Selenium on the sulfur site neighboring a hydrogen interstitial in 2H-molybdenum(IV) sulfide in P63/mmc (2H structure with measured lattice constants, Cs-symmetric defect in charge state -1) was studied in DFT (r2SCAN), where its H-S bond distance at the defect site equals 1.438 Å and its net μ_spin equals 0 μB.